DFT results

ScSbSeTe2 (space group R3m, no. 160), nanosheet, 1 monolayer; PBE+D3(BJ) (remark: doubtful); ionization potential (IP): 5.7 eV
ordered Al0.5Ga0.5As (010) surface (space group Cm, no. 8), 4.0 Å thick film; AM05; ionization potential (IP): 5.5 eV
MoSe2 (molybdenum diselenide), nanosheet; DFT-PBE; ionization potential (IP): 5.3 eV
SnGeS2 (space group Pmc21), sheet, 4 layers; rev-vdW-DF2 (remark: doubtful); ionization potential (IP): 5.2 eV
AgCuS (silver copper sulfide) (space group Cmcm, no. 63), (100) surface, 5.9 Å thick film; vdW-DF-C09; ionization potential (IP): 5.5 eV
Ge2PBr, I_Br center in a sheet, substituted fraction x = 1/8; DFT (LDA) (remark: doubtful); ionization potential (IP): 5.7 eV
PtSnS (platinum tin sulfide) (space group P213, no. 198), (001) surface, 6.1 Å thick film; DFT-PBE; ionization potential (IP): 5.5 eV
ordered W0.5Mo0.5Se2 (space group Pmmn, no. 59), nanosheet, 3 layers thick; r2SCAN+D3(BJ)-ATM; ionization potential (IP): 5.2 eV